{"formula": "clean InN(0001)-2×2 with In adatoms", "case": "neutral B atom on In's site, 1.30 nm² cell", "xc": "r2SCAN+rVV10", "remark": "this method missed its lab check", "segregation energy to a threefold site of the outermost atomic layer from the fifth (negative values favor segregation) [eV]": -1.40}